At the ωB97M-V//r²SCAN+rVV10 level, the reaction Cl* + Hf(MeCp)2Me(OMe) → Me* + Hf(MeCp)2Cl(OMe) (Hf(MeCp)2Me(OMe) = methoxo(methyl)bis(methylcyclopentadienyl)hafnium) on chlorinated m-HfO$_{2}$($\bar{1}$11) (2.3 terminal Cl/nm², 6.9 bridging Cl/nm²) (1.31 nm² surface unit cell) (remark: not checked against measurements; includes the strain of a crowded layer) shows a reaction energy from the separated reactants to the adsorbed products of -0.69 eV, an E(separated products) − E(separated reactants) of 0.11 eV and a by-product desorption energy of 0.80 eV.